With DFT (r2SCAN), we obtain for the (001) surface of MgPd2 (Pnma) (16.2 Å film) a mean distance to the nearest neighbour of 2.651 Å, a distance between the film's outermost nuclei of 14.71 Å and a shortest distance between two atoms of 2.549 Å. Calculations on Ni$_{2}$Cu$_{2}$Fe$_{2}$Pd (P$\bar{1}$) with DFT (r2SCAN) yield a calculated band gap of 0.00 eV. Calculations on the (110) face of Pt$_{4}$Sr$_{3}$Ge$_{2}$ (C2/m) (7.9-Å-thick slab) with r²SCAN+D3(BJ) yield a work function of 3.18 eV. With DFT (PBEsol), we obtain for a neutral Ag vacancy in Mg2Y3Ag (P4/mmm) (24-atom cell) a density of states within about 0.4 eV of the Fermi level of 1.049 states/eV per atom. Calculations on the (100) face of AlSc$_{2}$Y$_{2}$N$_{5}$ (C2/m) (18.8-Å-thick slab) with DFT (r2SCAN) yield an electron affinity of 2.68 eV. With optB88-vdW, we obtain for ordered Ba$_{0.5}$Sr$_{0.5}$RuO$_{3}$ (I$\bar{4}$2m) a density of states within about 0.4 eV of the Fermi level of 0.634 states/eV per atom, a spin polarisation near the Fermi level of -5.21 % and a largest spin moment on one atom of 0.963 μB. With DFT (r2SCAN), we obtain for a (100) thin film of Al$_{5}$Pd$_{2}$Zr (roughly 10 angstroms thick, using the ordered phase's crystallographic axes) a density of states within about 0.2 eV of the Fermi level of 0.343 states/eV per atom. With DFT (PBEsol), we obtain for a (100) thin film of Sn$_{3}$ScMg$_{2}$ (~9 Å thick ({110} of the parent tetragonal lattice), outermost Mg replaced by Cd) a mean distance to the nearest neighbour of 3.077 Å, a height between the outermost atoms of 7.101 Å and a distance from a replaced site to the nearest atom of the rest of the film of 3.123 Å.